1. Dy$_{2}$Ti$_{2}$O$_{7}$/Ge$_{7}$Sn interface: r2SCAN with hybrid band edges (remark: a learned potential made the glass; this method failed its lab check; 4f levels left out) ΔE$_{c}$ (insulator relative to the semiconductor) 2.353 eV, ΔE$_{v}$ (semiconductor relative to the insulator) 2.746 eV
2. MgGa$_{2}$/Ge (100) Schottky contact: r2SCAN with HSE06 band edges (remark: this method failed its lab check) Φ$_{Bn}$ 0.45 eV, Φ$_{Bp}$ 0.20 eV